Simulation summary

AlBN2 in P3m1 (+1% biaxial strain in the (0001) plane) was studied in PET-MAD-S 1.6 (machine-learned potential), where its energy relative to the unstrained cell equals 2.920 meV/atom and its mean in-plane stress, positive in tension equals 5.581 GPa.